Simulation summary

compound	case	functional	¹³C isotropic hyperfine parameter a_iso [MHz]	dipolar ¹³C hyperfine coupling constant T (A∥ = a_iso + 2T) [MHz]	spin density integrated over the atom's Voronoi cell [electrons]
4H-SiC	Ti_i, 4H polytype, charge +2, spin 1, about C3v symmetry, nucleus: C with 4 Si at 1.85 to 1.89 Å, 3.96 Å from the atom with the most spin, mean of 3 alike	PBEsol on HSE06 geometries	8.90	0.70	0.012